Simulation summary

Crystal; Method; Remark; Log10 of the high-pressure rate constant in s⁻¹ (200 °C); Log10 of the high-pressure rate constant in s⁻¹ (300 °C); Log10 of the high-pressure rate constant in s⁻¹ (400 °C)
gas-phase reaction InH2(SiH3) → InH + SiH4; transition-state theory on CCSD(T)//PBE0-D3(BJ); not checked against measurements; -3.0; -0.3; 1.6